Calculated properties

Q: What does WC give for K2NiF4-type Sr2TiO4 (remark: doubtful)?
A: The mean electron effective mass is 0.58 electron masses.

Task: estimate the PBE result for anatase-type ZrO2.
Answer: mean electron effective mass 0.64 electron masses

Q: What does r²SCAN give for CdZnS2 [R3m] (-1.6% [0001] uniaxial strain)?
A: The mean electron effective mass is 0.17 electron masses.

Task: estimate the rev-vdW-DF2 result for CdSn3O4 [P4mm].
Answer: mean electron effective mass 0.95 electron masses